optB88-vdW//rev-vdW-DF2 gives the reaction SiClF2* → SiF2* + Cl* on Si-terminated CoSi2(111) (remark: the same calculation in rev-vdW-DF2 missed its lab check) an activation energy from the adsorbed reactant of 0.45 eV.

optB88-vdW//rev-vdW-DF2 predicts that the dissociation of adsorbed MoCl₅ into adsorbed MoCl₄ and Cl on B-precovered Mo(110) (23.2 B atoms per nm²) (1.12 nm² surface supercell) (remark: the same calculation in rev-vdW-DF2 missed its lab check on clean surfaces' barriers; the saddle is mainly another motion than the bond's breaking; further bonds break past the saddle) has an activation energy from the adsorbed reactant of 0.24 eV and a transition-state energy relative to the gas-phase reactant of -1.16 eV.

r2SCAN+rVV10//rev-vdW-DF2 predicts that CHCHC* → CHC* + CH* on Rh(111) precovered with 7.9 O atoms/nm² (1.01 nm² surface supercell) (remark: the same calculation in rev-vdW-DF2 missed its lab check on clean surfaces' barriers; the layer rearranges into a higher form than its reference, and a lower one may exist; the search may have missed a lower arrangement of the layer; the slab's lower magnetic state isn't used) has an activation energy from the adsorbed reactant of 1.53 eV, an E_a,rev (from separately adsorbed products) of 1.16 eV and a difference in gas-referenced transition-state energy between the covered and clean surfaces (covered − clean) of 2.02 eV.

r2SCAN+rVV10//rev-vdW-DF2 gives the reaction Ru(cymene)(chd)* → Ru(cyclo[C(CH(CH3)2)CHCHC(CH2)CHCH])(chd)* + H* on Ru(0001) precovered with 5.0 H per nm² (1.59 nm² cell, chd: 1,3-cyclohexadiene, cymene: p-cymene) (remark: the same calculation in rev-vdW-DF2 missed its lab check on clean surfaces' barriers; the search may have missed a lower arrangement of the layer) an activation energy from the adsorbed reactant of 0.36 eV and a difference in gas-referenced transition-state energy between the covered and clean surfaces (covered − clean) of 0.12 eV.

RPBE//rev-vdW-DF2 gives the reaction cyclo[CH2CH2CHCHCH]* → CpH* + H* on Ir(211) an activation energy from the adsorbed reactant of 0.26 eV.

rev-vdW-DF2 predicts that the bond-breaking step that turns adsorbed CH₃C(CH₂)CH₃ into adsorbed CH₃C(CH₂)CH₂ plus hydrogen adatom on Al/Rh-terminated RhAl(110) (remark: this method missed its lab check) has an activation energy from the adsorbed reactant of 0.72 eV and a transition-state energy relative to the gas-phase reactant of -0.20 eV.

rev-vdW-DF2 gives SiClF* dissociation into SiCl* and F* on Si-terminated C54 TiSi₂(111) with 17.6 Si adatoms per nm² (1.36 nm² surface supercell) (remark: this method missed its lab check on clean surfaces' barriers; the surface itself rearranges; the layer rearranges into a lower form than its reference; the layer has a lower arrangement that the search missed; the search may have missed a lower arrangement of the layer) an activation energy from the adsorbed reactant of 1.06 eV.

rev-vdW-DF2 predicts that the H-loss step CHNH₂* → CHNH* + H* on the ScSi(010) slab (Sc/Si-terminated, bulk cell edges c < a < b) (remark: this method missed its lab check) has an activation energy from the adsorbed reactant of 0.81 eV.

r2SCAN+rVV10//rev-vdW-DF2 gives the surface reaction NHN(ads) → NH(ads) + N(ads) on TiN(100) with mixed N/Ti termination (remark: the same calculation in rev-vdW-DF2 missed its lab check; a much lower path may exist) an activation energy from the adsorbed reactant of 1.97 eV.

rev-vdW-DF2 gives the surface reaction CHCHCHCHCHCH* → CHCHCHCHCHC* + H* on the Al-terminated γ-TiAl(110) surface (remark: this method missed its lab check) an activation energy from the adsorbed reactant of 0.50 eV.

rev-vdW-DF2 predicts that the reaction CH3OH* → CH3* + OH* on Al-terminated Al3Ta(110) (remark: this method missed its lab check; a structure isn't fully relaxed; the program warned about an electronic state) has an activation energy from the adsorbed reactant of 0.93 eV and a transition-state energy relative to the gas-phase reactant of 0.19 eV.

rev-vdW-DF2 predicts that the reaction MoONCl* → MoON* + Cl* on Mo/N-terminated β-Mo2N(001) (remark: this method missed its lab check) has an activation energy from the adsorbed reactant of 0.54 eV.

r2SCAN+rVV10//rev-vdW-DF2 predicts that the dissociation of adsorbed Mo(C₆H₆)₂ into adsorbed Mo(C₆H₆) and C₆H₆ on the Si-terminated (112) surface of tetragonal MoSi₂ (remark: the same calculation in rev-vdW-DF2 missed its lab check; the path may rise further; only an estimate, as no saddle converged) has an activation energy from the adsorbed reactant of 2.14 eV and a transition-state energy relative to the gas-phase reactant of 1.00 eV.

RPBE//rev-vdW-DF2 gives the elementary step SiHI₂* + * → SiI₂* + H* on NbSi₂(101̄2) with Si termination an activation energy from the adsorbed reactant of 0.22 eV.

RPBE//rev-vdW-DF2 predicts that the reaction CH3C(C)C(CH)CH3* → CH3C(C)C(C)CH3* + H* on Ru/Si-terminated CsCl-type RuSi(110) has an activation energy from the adsorbed reactant of 0.41 eV.

RPBE//rev-vdW-DF2 gives decomposition of adsorbed CH₃NCCH₂ to adsorbed CH₃N and adsorbed CH₂C on Al/Ni-terminated NiAl(110) an activation energy from the adsorbed reactant of 1.25 eV and a transition-state energy relative to the gas-phase reactant of 0.54 eV.

r2SCAN+rVV10//rev-vdW-DF2 gives decomposition of adsorbed SiH₃SiHSiH₃ to adsorbed SiH₃SiH and adsorbed SiH₃ on Co/Si-terminated CoSi(100) (remark: the same calculation in rev-vdW-DF2 missed its lab check; the slab's lower magnetic state isn't used) an activation energy from the adsorbed reactant of 1.00 eV.

optB88-vdW//rev-vdW-DF2 gives decomposition of adsorbed Ir(C₂H₄)F₅ to adsorbed IrF₅ and adsorbed C₂H₄ on Al/Ir-terminated IrAl(110) (remark: the same calculation in rev-vdW-DF2 missed its lab check; only an estimate, as no saddle converged) an activation energy from the adsorbed reactant of 0.30 eV.

RPBE//rev-vdW-DF2 gives the reaction AlH(acac)* → AlH* + acac* on Al-terminated RuAl(100) (acac: acetylacetonate) (remark: an earlier saddle may be higher; the saddle is mainly another motion than the bond's breaking) an activation energy from the adsorbed reactant of 1.24 eV.

optB88-vdW//rev-vdW-DF2 gives the bond-breaking step that turns adsorbed CHNH₂ into adsorbed CHNH plus hydrogen adatom on Ni/Si-terminated NiSi(111) (remark: the same calculation in rev-vdW-DF2 missed its lab check) an activation energy from the adsorbed reactant of 1.04 eV.

optB88-vdW//rev-vdW-DF2 gives the reaction Ta((CH3)3CNH)(NH3)* → Ta(NH3)* + (CH3)3CNH* on N-terminated ε-TaN(10-11) (remark: the same calculation in rev-vdW-DF2 missed its lab check) an activation energy from the adsorbed reactant of 0.90 eV.

r2SCAN+rVV10//rev-vdW-DF2 predicts that the reaction Al(CH3CH(CH2)CH3)* → Al* + CH3CH(CH2)CH3* on Al/Sc-terminated Al3Sc(111) (remark: the same calculation in rev-vdW-DF2 missed its lab check) has an activation energy from the adsorbed reactant of 1.37 eV.

RPBE//rev-vdW-DF2 predicts that the elementary step Al(CH₃)₂ClF* + * → Al(CH₃)₂F* + Cl* on Al₃Ti(110) with Al termination has an activation energy from the adsorbed reactant of 0.64 eV.

RPBE//rev-vdW-DF2 gives Cl atom transfer from adsorbed SiH₂Cl₂ to the Si-terminated (112) surface of tetragonal WSi₂, leaving SiH₂Cl* (remark: the reactant is unbound in this method, so this means little) an activation energy from the adsorbed reactant of 0.61 eV.